Calculated properties

compound, system, method, remark, result
NH-covered Co/Si-terminated CoSi2(110), surface cell area 1.21 nm², rev-vdW-DF2, not checked against measurements, mean energy of formation per adsorbate from NH3(g) and H2(g) at 0.8 per nm² -0.67 eV; mean energy of formation per adsorbate from NH3(g) and H2(g) at 2.5 per nm² -0.70 eV; mean energy of formation per adsorbate from NH3(g) and H2(g) at 4.9 per nm² -0.65 eV
CHC adsorbed on Rh(111), surface cell area 1.01 nm², optB88-vdW//rev-vdW-DF2, the surface itself rearranges, mean energy of formation per adsorbate from CH4(g) and H2(g) at 9.9 per nm² 3.52 eV
amidinate adlayer of MeC(NMe)2 on NiSi(111) terminated by both Ni and Si, "1.16 nm² cell, Me-amd: N,N'-dimethylacetamidinate", rev-vdW-DF2, "not checked against measurements; a forced packing, past saturation", "average formation energy per adsorbate at a coverage of 4.3 nm⁻², relative to gas-phase CH4, NH3 and H2 3.68 eV; average formation energy per adsorbate at a coverage of 5.2 nm⁻², relative to gas-phase CH4, NH3 and H2 4.39 eV"
NH adlayer on the Al-terminated Al3Ti(110) surface, surface cell area 1.4 nm², optB88-vdW//rev-vdW-DF2, not checked against measurements, mean energy of formation per adsorbate from NH3(g) and H2(g) at 0.7 per nm² -1.20 eV; mean energy of formation per adsorbate from NH3(g) and H2(g) at 2.1 per nm² -1.24 eV; mean energy of formation per adsorbate from NH3(g) and H2(g) at 4.3 per nm² -1.12 eV; mean energy of formation per adsorbate from NH3(g) and H2(g) at 12.9 per nm² -0.96 eV
adlayer of iPr-amd on Ni(111), "1.32 nm² cell, iPr-amd: N,N'-diisopropylacetamidinate", r2SCAN+rVV10//rev-vdW-DF2, not checked against measurements; its magnetic state may differ from rev-vdW-DF2's, "average formation energy per adsorbate at a coverage of 2.3 nm⁻², relative to gas-phase CH4, NH3 and H2 6.78 eV"
adlayer of acac on Ni-terminated δ-Ni2Si(100) (axes b < a < c), "1.57 nm² cell, acac: acetylacetonate", RPBE//rev-vdW-DF2, not checked against measurements, "average formation energy per adsorbate at a coverage of 0.6 nm⁻², relative to gas-phase CH4, H2O and H2 6.31 eV; average formation energy per adsorbate at a coverage of 1.3 nm⁻², relative to gas-phase CH4, H2O and H2 6.26 eV; average formation energy per adsorbate at a coverage of 1.9 nm⁻², relative to gas-phase CH4, H2O and H2 6.32 eV; average formation energy per adsorbate at a coverage of 3.2 nm⁻², relative to gas-phase CH4, H2O and H2 6.56 eV; average formation energy per adsorbate at a coverage of 3.8 nm⁻², relative to gas-phase CH4, H2O and H2 6.80 eV; average formation energy per adsorbate at a coverage of 4.5 nm⁻², relative to gas-phase CH4, H2O and H2 7.17 eV"
CH-covered Al/Rh-terminated RhAl(110), surface cell area 1.01 nm², r2SCAN+rVV10//rev-vdW-DF2, not checked against measurements, mean energy of formation per adsorbate from CH4(g) and H2(g) at 1.0 per nm² 1.83 eV; mean energy of formation per adsorbate from CH4(g) and H2(g) at 4.0 per nm² 1.89 eV; mean energy of formation per adsorbate from CH4(g) and H2(g) at 5.9 per nm² 2.11 eV; mean energy of formation per adsorbate from CH4(g) and H2(g) at 7.9 per nm² 2.19 eV; mean energy of formation per adsorbate from CH4(g) and H2(g) at 9.9 per nm² 2.25 eV
an adlayer of CH3O on Si-terminated NiSi2(111), 1.15 nm² cell, RPBE//rev-vdW-DF2, not checked against measurements, "average formation energy per adsorbate at a coverage of 0.9 nm⁻², relative to gas-phase CH4, H2O and H2 0.43 eV; average formation energy per adsorbate at a coverage of 2.6 nm⁻², relative to gas-phase CH4, H2O and H2 0.45 eV; average formation energy per adsorbate at a coverage of 4.3 nm⁻², relative to gas-phase CH4, H2O and H2 0.54 eV; average formation energy per adsorbate at a coverage of 6.1 nm⁻², relative to gas-phase CH4, H2O and H2 0.63 eV; average formation energy per adsorbate at a coverage of 6.9 nm⁻², relative to gas-phase CH4, H2O and H2 0.71 eV; average formation energy per adsorbate at a coverage of 7.8 nm⁻², relative to gas-phase CH4, H2O and H2 0.77 eV"
OH adlayer on Si-terminated TiSi2 (C54) (111), surface cell area 1.36 nm², RPBE//rev-vdW-DF2, "not checked against measurements; the surface itself rearranges; at best metastable in rev-vdW-DF2; may be far too high, as forms that rebuild the surface were set aside", mean energy of formation per adsorbate from H2O(g) and H2(g) at 15.4 per nm² -0.58 eV; mean energy of formation per adsorbate from H2O(g) and H2(g) at 17.6 per nm² -0.46 eV
Si-terminated Mo5Si3(110) with an adlayer of Mo atoms, surface cell area 1.01 nm², optB88-vdW//rev-vdW-DF2, not checked against measurements; lies above a mixture of thinner and denser layers in rev-vdW-DF2, "mean formation energy per adsorbate at 4.0 per nm², against Mo(s) 1.06 eV; mean formation energy per adsorbate at 6.0 per nm², against Mo(s) 0.91 eV; mean formation energy per adsorbate at 8.0 per nm², against Mo(s) 0.86 eV; mean formation energy per adsorbate at 9.9 per nm², against Mo(s) 0.79 eV; mean formation energy per adsorbate at 11.9 per nm², against Mo(s) 0.66 eV"
tetragonal WSi2(112) slab with Si termination and an OH adsorbate layer, surface cell area 1.24 nm², RPBE//rev-vdW-DF2, not checked against measurements; the surface itself rearranges; at best metastable in rev-vdW-DF2; lies above a mixture of thinner and denser layers in rev-vdW-DF2, mean energy of formation per adsorbate from H2O(g) and H2(g) at 12.9 per nm² -0.55 eV
CH adsorbed on Mo(321), surface cell area 1.11 nm², RPBE//rev-vdW-DF2, the surface itself rearranges, mean energy of formation per adsorbate from CH4(g) and H2(g) at 9.0 per nm² 0.90 eV; mean energy of formation per adsorbate from CH4(g) and H2(g) at 10.8 per nm² 0.93 eV; mean energy of formation per adsorbate from CH4(g) and H2(g) at 12.6 per nm² 1.21 eV
adlayer of acac on Al-terminated θ-CuAl2(001), "1.46 nm² cell, acac: acetylacetonate", r2SCAN+rVV10//rev-vdW-DF2, "not checked against measurements; the surface itself rearranges; may be too high, as it was run without spin", "average formation energy per adsorbate at a coverage of 1.4 nm⁻², relative to gas-phase CH4, H2O and H2 2.99 eV; average formation energy per adsorbate at a coverage of 2.7 nm⁻², relative to gas-phase CH4, H2O and H2 3.00 eV; average formation energy per adsorbate at a coverage of 3.4 nm⁻², relative to gas-phase CH4, H2O and H2 3.46 eV"
SiH adsorbed on Pt(111), surface cell area 1.29 nm², r2SCAN+rVV10//rev-vdW-DF2, "the surface itself rearranges; at best metastable in rev-vdW-DF2; may be far too high, as forms that rebuild the surface were set aside", mean energy of formation per adsorbate from SiH4(g) and H2(g) at 9.3 per nm² -1.92 eV; mean energy of formation per adsorbate from SiH4(g) and H2(g) at 10.1 per nm² -1.73 eV
"N-adsorbed RhSi(011) (MnP-type, Si-terminated, axes b < a < c)", surface cell area 1.58 nm², r2SCAN+rVV10//rev-vdW-DF2, "not checked against measurements; the surface itself rearranges; at best metastable in rev-vdW-DF2; lies above a mixture of thinner and denser layers in rev-vdW-DF2; may be too high, as it was run without spin", "E_form per adsorbate (mean, 7.6 nm⁻², N2(g) reference) 0.46 eV"
an adlayer of atomic Sc on Al/Sc-terminated Al3Sc(111), 1.16 nm² cell, rev-vdW-DF2, not checked against measurements, "mean formation energy per adsorbate at 0.9 per nm², against Sc(s) 0.43 eV; mean formation energy per adsorbate at 8.6 per nm², against Sc(s) 0.05 eV; mean formation energy per adsorbate at 10.3 per nm², against Sc(s) 0.03 eV; mean formation energy per adsorbate at 11.2 per nm², against Sc(s) 0.08 eV; mean formation energy per adsorbate at 13.8 per nm², against Sc(s) 0.23 eV"
an adlayer of OH on Si/Ti-terminated Ti5Si3(0001), 1.44 nm² cell, optB88-vdW//rev-vdW-DF2, not checked against measurements; the program warned about an electronic state, mean energy of formation per adsorbate from H2O(g) and H2(g) at 0.7 per nm² -2.41 eV
Cl adatom overlayer on Co/Si-terminated CoSi(100), surface cell area 1.17 nm², r2SCAN+rVV10//rev-vdW-DF2, "not checked against measurements; the surface itself rearranges; at best metastable in rev-vdW-DF2; lies above a mixture of thinner and denser layers in rev-vdW-DF2; the energy of spin polarization is rev-vdW-DF2's; may be far too high, as forms that rebuild the surface were set aside; the slab's lower magnetic state isn't used", "E_form per adsorbate (mean, 11.9 nm⁻², Cl2(g) reference) -1.36 eV"
CN adlayer on the Si-terminated NbSi2(10-12) surface, surface cell area 1.53 nm², rev-vdW-DF2, not checked against measurements; the surface itself rearranges, "average formation energy per adsorbate at a coverage of 10.4 nm⁻², relative to gas-phase CH4, NH3 and H2 2.40 eV"
adlayer of Cp on Al/Ir-terminated IrAl(110), surface cell area 1.79 nm², RPBE//rev-vdW-DF2, not checked against measurements, mean energy of formation per adsorbate from CH4(g) and H2(g) at 0.6 per nm² 6.36 eV; mean energy of formation per adsorbate from CH4(g) and H2(g) at 1.1 per nm² 6.45 eV; mean energy of formation per adsorbate from CH4(g) and H2(g) at 1.7 per nm² 6.47 eV; mean energy of formation per adsorbate from CH4(g) and H2(g) at 2.2 per nm² 6.49 eV; mean energy of formation per adsorbate from CH4(g) and H2(g) at 2.8 per nm² 6.75 eV; mean energy of formation per adsorbate from CH4(g) and H2(g) at 3.9 per nm² 6.99 eV
CHC adlayer on the N-terminated ε-TaN(10-11) surface, surface cell area 1.12 nm², rev-vdW-DF2, not checked against measurements, mean energy of formation per adsorbate from CH4(g) and H2(g) at 7.1 per nm² 3.09 eV
"PtSi(011) (axes b < a < c), Si-terminated, with an atomic I adlayer", surface cell area 1.58 nm², optB88-vdW//rev-vdW-DF2, not checked against measurements, "E_form per adsorbate (mean, 0.6 nm⁻², I2(g) reference) -1.62 eV; E_form per adsorbate (mean, 2.5 nm⁻², I2(g) reference) -1.65 eV; E_form per adsorbate (mean, 3.8 nm⁻², I2(g) reference) -1.66 eV; E_form per adsorbate (mean, 5.1 nm⁻², I2(g) reference) -1.67 eV; E_form per adsorbate (mean, 5.7 nm⁻², I2(g) reference) -1.52 eV; E_form per adsorbate (mean, 6.3 nm⁻², I2(g) reference) -1.40 eV"
OH adlayer on the Si-terminated ZrSi2(021) surface (c < a < b), surface cell area 0.92 nm², optB88-vdW//rev-vdW-DF2, not checked against measurements, mean energy of formation per adsorbate from H2O(g) and H2(g) at 1.1 per nm² -1.50 eV; mean energy of formation per adsorbate from H2O(g) and H2(g) at 4.4 per nm² -1.31 eV
"I/TiSi(210) (atomic adlayer, Si-terminated substrate, b < c < a)", surface cell area 0.97 nm², r2SCAN+rVV10//rev-vdW-DF2, not checked against measurements, "E_form per adsorbate (mean, 8.2 nm⁻², I2(g) reference) -1.22 eV"